1. non-crystalline SiO2 with 4.1 surface OH per nm², reaction O-H* + O-Zr(C5H5)(NMe2)2* → (O)2Zr(C5H5)(NMe2)* + HNMe2 (later ligand exchange; following O-H* + ZrCp(NMe2)3 → O-Zr(C5H5)(NMe2)2* + HNMe2; the grafted Zr is bonded to one O of the surface), surface cell area 1.45 nm²: r2SCAN+rVV10 (remark: not checked against measurements; one patch of a glass that a learned potential made) reaction energy (to the separated products) 0.08 eV, reaction energy (to the adsorbed products, before desorption) -0.51 eV, desorption energy of the gaseous product 0.59 eV
2. non-crystalline TiO2 with 4.1 surface OH groups per square nanometer, reaction O-[C3H9Si]* + Ti(NMe2)4 → O-Ti(NMe2)3* + [C3H9Si]NMe2 (Ti(NMe2)4 = tetrakis(dimethylamido)titanium) at a full inhibitor layer of (dimethylamino)trimethylsilane (bound by SiMe3(NMe2) + H* → SiC3H9* + C2H7N; 3.4 per nm²), 1.46 nm² surface unit cell: optB88-vdW//r2SCAN+rVV10 (remark: not checked against measurements; one patch of a glass that a learned potential made) reaction energy (from the separated reactants to the adsorbed products) 0.12 eV
3. H/4H-SiC(0001) at a coverage of one H on every surface Si site, etch step (*C)3SiH + F(g) → (*C)3Si• + HF(g) (F• taking H), 0.98 nm² supercell: r2SCAN+rVV10 (remark: not checked against measurements; on the hexagonally stacked one of this polytype's two terraces) reaction energy (from the separated reactants to the separated products) -2.04 eV, reaction energy (from the separated reactants to the adsorbed products, before desorption) -2.25 eV, desorption energy of the gaseous product 0.21 eV
4. the reaction Al(N(CH3)2)2Cl* → Al(N(CH3)2)2* + Cl* on Al-terminated γ-TiAl(110): rev-vdW-DF2 (remark: this method puts whole depositions too far uphill) reaction energy (each species adsorbed separately) 0.32 eV